First-principles data

* Ge-fresnoite (Ba2Ge2O8Ti) [P4bm]: r²SCAN (remark: has imaginary modes) softest phonon mode frequency (negative if unstable) -53 cm^-1, upper limit of the phonon spectrum 942 cm^-1, frequency of the highest longitudinal optical (LO) mode at the Γ point 935 cm^-1
* H6MnPa [R-3m]: r²SCAN (remark: has imaginary modes) softest phonon mode frequency (negative if unstable) -148 cm^-1, upper limit of the phonon spectrum 1949 cm^-1
* Eu2SiS4 [P21/m]: r²SCAN (remark: has imaginary modes) softest phonon mode frequency (negative if unstable) -41 cm^-1, upper limit of the phonon spectrum 564 cm^-1, frequency of the highest longitudinal optical (LO) mode at the Γ point 564 cm^-1
* Ag2BiF8Sr [P-1]: r²SCAN (remark: has imaginary modes) softest phonon mode frequency (negative if unstable) -56 cm^-1
* CoMoO6Sr2 [P-1]: r²SCAN+U (remark: has imaginary modes) softest phonon mode frequency (negative if unstable) -35 cm^-1, upper limit of the phonon spectrum 803 cm^-1
* cubic Ba2CaO6W: r²SCAN (remark: has imaginary modes) softest phonon mode frequency (negative if unstable) -76 cm^-1, upper limit of the phonon spectrum 840 cm^-1
* Ca2MgNSb [P4/mmm]: r²SCAN (remark: has imaginary modes) softest phonon mode frequency (negative if unstable) -37 cm^-1
* Ca2O4Si [P21/m]: r²SCAN (remark: has imaginary modes) softest phonon mode frequency (negative if unstable) -74 cm^-1, upper limit of the phonon spectrum 1025 cm^-1, frequency of the highest longitudinal optical (LO) mode at the Γ point 1025 cm^-1
* CaO6V2 [C222]: r²SCAN (remark: has imaginary modes) softest phonon mode frequency (negative if unstable) -17 cm^-1, upper limit of the phonon spectrum 1040 cm^-1, frequency of the highest longitudinal optical (LO) mode at the Γ point 1040 cm^-1
* BaCoCuF6 [C2]: r²SCAN+U (remark: has imaginary modes) softest phonon mode frequency (negative if unstable) -38 cm^-1, upper limit of the phonon spectrum 511 cm^-1, frequency of the highest longitudinal optical (LO) mode at the Γ point 511 cm^-1
* Ba3O [Cmme]: r²SCAN+rVV10 (remark: has imaginary modes) softest phonon mode frequency (negative if unstable) -20 cm^-1, upper limit of the phonon spectrum 411 cm^-1
* Ca2NiRuO6 [C2/m]: r²SCAN+U (remark: has imaginary modes) softest phonon mode frequency (negative if unstable) -120 cm^-1
* Sr2RhTaO6 [I4/m]: r²SCAN (remark: has imaginary modes) softest phonon mode frequency (negative if unstable) -38 cm^-1, upper limit of the phonon spectrum 859 cm^-1
* O7OsTb3 [Cmcm]: r²SCAN (remark: has imaginary modes) softest phonon mode frequency (negative if unstable) -50 cm^-1, upper limit of the phonon spectrum 862 cm^-1
* Ag3Cr2O8 [Cmce]: r²SCAN (remark: has imaginary modes) softest phonon mode frequency (negative if unstable) -46 cm^-1
* BaF6Zn [R-3m]: r²SCAN (remark: has imaginary modes) softest phonon mode frequency (negative if unstable) -45 cm^-1
* (NH4)2NaGaF6 [Fm-3m]: r²SCAN (remark: has imaginary modes) softest phonon mode frequency (negative if unstable) -329 cm^-1, upper limit of the phonon spectrum 3526 cm^-1, frequency of the highest longitudinal optical (LO) mode at the Γ point 3522 cm^-1
* La4NiO8 [Cmmm]: r²SCAN+U (remark: has imaginary modes) softest phonon mode frequency (negative if unstable) -130 cm^-1, upper limit of the phonon spectrum 709 cm^-1, frequency of the highest longitudinal optical (LO) mode at the Γ point 697 cm^-1
* Cs3O8RbRu2 [P-3m1]: r²SCAN (remark: has imaginary modes) softest phonon mode frequency (negative if unstable) -21 cm^-1, upper limit of the phonon spectrum 876 cm^-1, frequency of the highest longitudinal optical (LO) mode at the Γ point 874 cm^-1
* K2CuCl4·2H2O [P42/mnm]: r²SCAN (remark: has imaginary modes) softest phonon mode frequency (negative if unstable) -52 cm^-1, upper limit of the phonon spectrum 3441 cm^-1, frequency of the highest longitudinal optical (LO) mode at the Γ point 3441 cm^-1
* AsF6Na [Fm-3m]: r²SCAN (remark: has imaginary modes) softest phonon mode frequency (negative if unstable) -39 cm^-1, upper limit of the phonon spectrum 748 cm^-1, frequency of the highest longitudinal optical (LO) mode at the Γ point 748 cm^-1
* Pt3S8Te [R-3m]: r²SCAN+rVV10 (remark: has imaginary modes) softest phonon mode frequency (negative if unstable) -16 cm^-1, upper limit of the phonon spectrum 343 cm^-1
* Sr3Ti2O5F4 [I4/mmm]: r²SCAN (remark: has imaginary modes) softest phonon mode frequency (negative if unstable) -165 cm^-1, upper limit of the phonon spectrum 841 cm^-1, frequency of the highest longitudinal optical (LO) mode at the Γ point 824 cm^-1
* B12H12IK3 [R-3m]: r²SCAN (remark: has imaginary modes) softest phonon mode frequency (negative if unstable) -42 cm^-1, upper limit of the phonon spectrum 2606 cm^-1